{"formula": "Mo2S3Se", "case": "2D slab, +1% biaxial strain in its plane", "xc": "Stillinger-Weber (force field)", "strain energy per atom [meV/atom]": 2.303, "avg. in-plane σ2D (tension > 0) [N/m]": 1.236}
{"formula": "Fe2Co3Ni3", "sg": "Fmmm", "case": "-4.5% uniaxial strain along [010]", "xc": "EAM (force field)", "strain energy per atom [meV/atom]": 3.403, "uniaxial stress σ (positive in tension) [GPa]": -1.616}
{"formula": "zinc blende SiGe", "case": "+1.6% biaxial strain in the (001) plane", "xc": "GFN1-xTB (tight binding)", "strain energy per atom [meV/atom]": 4.131, "mean in-plane stress (negative in compression) [GPa]": 1.742}
{"formula": "SnMgO2", "case": "sheet, +1% biaxial strain in its plane", "xc": "r²SCAN", "strain energy per atom [meV/atom]": 0.789, "avg. in-plane σ2D (tension > 0) [N/m]": 1.028}
{"formula": "four-layer hexagonal RuBaO3", "case": "+3% biaxial strain in the (0001) plane, other dimensions held", "xc": "PET-OMAD-S (machine-learned potential)", "strain energy per atom [meV/atom]": 19.38, "mean in-plane stress (negative in compression) [GPa]": 7.217}
{"formula": "WS2", "sg": "P63/mmc", "case": "+2.4% biaxial strain in the (0001) plane", "xc": "PBE+D3(BJ)", "strain energy per atom [meV/atom]": 17.58, "mean in-plane stress (negative in compression) [GPa]": 6.677}
{"formula": "BiSbSe3", "sg": "R3m", "case": "+0.5% biaxial strain in the (0001) plane", "xc": "rVV10", "strain energy per atom [meV/atom]": 0.345, "mean in-plane stress (negative in compression) [GPa]": 0.390}
{"formula": "VTa3O10", "sg": "Amm2, #38", "case": "+3% shear strain between [001] and [100]", "xc": "GGA-PBEsol", "strain energy per atom [meV/atom]": -0.581, "shearing stress (τ) [GPa]": -0.149}
{"formula": "ZnMg5O6", "sg": "C2/m, #12", "case": "+1% biaxial strain in the (001) plane", "xc": "SevenNet-0 (machine-learned potential)", "strain energy per atom [meV/atom]": 1.809, "mean in-plane stress (negative in compression) [GPa]": 2.952}
{"formula": "Pb2Pt3TeS", "sg": "R3m, #160", "case": "-0.5% uniaxial strain along [0001]", "xc": "GGA-PBE", "strain energy per atom [meV/atom]": 0.045, "uniaxial stress σ (positive in tension) [GPa]": -0.236}
{"formula": "PtCo2Fe", "sg": "Cm, #8", "case": "-1.5% uniaxial strain along [001]", "xc": "SevenNet-l3i5 (machine-learned potential)", "strain energy per atom [meV/atom]": 2.570, "uniaxial stress σ (positive in tension) [GPa]": -4.469}
{"formula": "CdI2-type SnSe2", "case": "+1.5% uniaxial strain along [1-100]", "xc": "revPBE+D3(BJ)", "strain energy per atom [meV/atom]": 1.572, "uniaxial stress σ (positive in tension) [GPa]": 1.353}
{"formula": "Ti8CN3", "sg": "C222, #21", "case": "+3.6% biaxial strain in the (001) plane", "xc": "PET-MAD-S 1.6 (machine-learned potential)", "strain energy per atom [meV/atom]": 30.30, "mean in-plane stress (negative in compression) [GPa]": 10.15}
{"formula": "TiBaO3", "sg": "Amm2, #38", "case": "-1.5% uniaxial strain along [001]", "xc": "LDA", "strain energy per atom [meV/atom]": 2.072, "uniaxial stress σ (positive in tension) [GPa]": -3.918}
{"formula": "SnGe3Si12", "sg": "R3m", "case": "-1.5% biaxial strain in the (0001) plane", "xc": "PET-MAD-S 1.6 (machine-learned potential)", "strain energy per atom [meV/atom]": 5.561, "mean in-plane stress (negative in compression) [GPa]": -2.833}
{"formula": "K2ClBr", "sg": "R-3m, #166", "case": "+0.5% biaxial strain in the (0001) plane", "xc": "r²SCAN+D3(BJ)", "strain energy per atom [meV/atom]": 0.081, "mean in-plane stress (negative in compression) [GPa]": 0.118}
{"formula": "AgLiNa6S4", "sg": "C2/m, #12", "case": "-1% biaxial strain in the (010) plane", "xc": "PET-OMat-S (machine-learned potential)", "strain energy per atom [meV/atom]": 0.787, "mean in-plane stress (negative in compression) [GPa]": -0.543}
{"formula": "GeWO5", "sg": "Pmma, #51", "case": "+1.5% uniaxial strain along [100], other dimensions held", "xc": "GGA-PBE", "strain energy per atom [meV/atom]": 2.513, "uniaxial stress σ (positive in tension) [GPa]": 5.231}
{"formula": "ZnCl2", "case": "sheet, +1% biaxial strain in its plane", "xc": "revPBE+D3(BJ)", "strain energy per atom [meV/atom]": 1.002, "avg. in-plane σ2D (tension > 0) [N/m]": 0.573}
{"formula": "Li8SiGeO8", "sg": "Amm2", "case": "-0.5% uniaxial strain along [010]", "xc": "GGA-PBE", "strain energy per atom [meV/atom]": 0.153, "uniaxial stress σ (positive in tension) [GPa]": -0.711}
{"formula": "Zr2GeSiO8", "sg": "P3, #143", "case": "+1.5% uniaxial strain along [11-20], other dimensions held", "xc": "rigid-ion Morse (force field)", "strain energy per atom [meV/atom]": 1.564, "uniaxial stress σ (positive in tension) [GPa]": 1.538}
{"formula": "Zr2N", "sg": "P42/mnm, #136", "case": "-3% biaxial strain in the (001) plane", "xc": "PET-OMat-S (machine-learned potential)", "strain energy per atom [meV/atom]": 29.83, "mean in-plane stress (negative in compression) [GPa]": -11.28}
{"formula": "Mg2SnGeO6", "sg": "R3", "case": "+1% biaxial strain in the (0001) plane, other dimensions held", "xc": "MACE-MPA-0 (machine-learned potential)", "strain energy per atom [meV/atom]": 2.798, "mean in-plane stress (negative in compression) [GPa]": 4.036}
{"formula": "rhombohedral Al4C3", "case": "+3.6% biaxial strain in the (11-20) plane", "xc": "GGA-PBE", "strain energy per atom [meV/atom]": 30.65, "mean in-plane stress (negative in compression) [GPa]": 11.12}